Calculations on $\mathrm{Ba_{C}}$ in C (space group No. 227) (N$_{defect}$ = 1E+20 cm-3, zero defect charge) with PBEsol (partly with r2SCAN force constants) + T-matrix and Boltzmann transport (remark: the same calculation in r2SCAN missed its lab check; from a small supercell, whose images affect the defect strongly) yield a lattice thermal conductivity at 300 K (free paths limited by boundaries to 20 nm) of 58.0 W/(m K), a lattice thermal conductivity at 300 K (free paths limited by boundaries to 100 nm) of 139 W/(m K) and a lattice thermal conductivity at 300 K (free paths limited by boundaries to 1000 nm) of 232 W/(m K).
With r2SCAN ΔSCF on r2SCAN+rVV10 geometries, we obtain for a Ru atom (bonded to 4 O) of intact adsorbed RuO4 on O/TiN(111) (1 ML in bulk-continuation N sites, 1/3 of the O present as OH) (adsorption density 1.08 nm⁻²) (remark: not checked against measurements; an idealized termination; partly dissociated, with a bond stretched by over 18%; a bond of the surface opens; less sure for a transition metal in a compound) a core-level Ru 3d5/2 binding-energy shift (relative to Ru bonded to 4 O in gaseous RuO4, after adding the adsorbate-free surface's work function) of -10.35 eV, an initial-state part of the Ru 3d5/2 shift (relative to Ru bonded to 4 O in gaseous RuO4, after adding the adsorbate-free surface's work function) of -6.43 eV and a final-state (screening) part of the Ru 3d5/2 shift (relative to Ru bonded to 4 O in gaseous RuO4, after adding the adsorbate-free surface's work function) of -3.92 eV.
With r2SCAN+rVV10//rev-vdW-DF2, we obtain for the reaction Ta(NH)F4* → TaNF4* + H* on N-terminated ε-TaN(10-11) (remark: the same calculation in rev-vdW-DF2 missed its lab check) an activation barrier from the adsorbed reactant of 0.99 eV.
With HSE06, we obtain for $\mathrm{Cu_{Si}}$ in alpha-quartz SiO$_{2}$ (M$_{tot}$ = 3 μ_B at q = 0, M$_{tot}$ = 2 μ_B at q = -1) (remark: such values missed their lab check) a relaxation energy (charge 0, from the geometry of charge -1) of 0.89 eV, a Huang Rhys factor (charge 0, from the geometry of charge -1) of 27, an effective phonon energy (charge 0, along the 0/-1 configuration coordinate) of 23 meV, a relaxation energy (charge -1, from the geometry of charge 0) of 0.97 eV, a Huang Rhys factor (charge -1, from the geometry of charge 0) of 28 and an effective phonon energy (charge -1, along the 0/-1 configuration coordinate) of 26 meV.